r2SCAN meta-GGA gives orthorhombic SrNi2In5 (Immm, orthorhombic) a quadrupole coupling size (Ni) of 2.29 MHz and a highest NQR line (Ni) of 1.25 MHz. r2SCAN meta-GGA gives cubic NaYNiH6 (F-43m, cubic) a quadrupole coupling size (H) of 0.030 MHz and a highest NQR line (H) of 0.028 MHz.